Computed values

We ran DFT (PBEsol) on wurtzite AlN doped with 25% In on the cation sites (stress-free, single Al36In12N48 special quasirandom structure, collective polarization reversal through the hexagonal-BN-like intermediate) (remark: the same calculation in r2SCAN+rVV10 missed its lab check; real films switch at far lower fields) and found that its intrinsic coercive field from the path's steepest slope (forward) is 33.5 MV/cm and its intrinsic coercive field from the path's steepest slope (backward) is 33.2 MV/cm.
When Lu/Ta co-substituted Pca2₁ Hf0.5Zr0.5O2 (Lu on 3.12% of cation sites, Ta on 3.12% of cation sites) (unstressed, one Hf15Zr15LuTaO64 SQS, uniform polarization inversion, polar → tetragonal → reversed polar) is calculated with DFT-LDA (remark: the same calculation in r2SCAN+rVV10 missed its lab check; real films switch at far lower fields), the intrinsic coercive field from the path's steepest slope (forward) is 14.5 MV/cm and the intrinsic coercive field from the path's steepest slope (backward) is 14.5 MV/cm.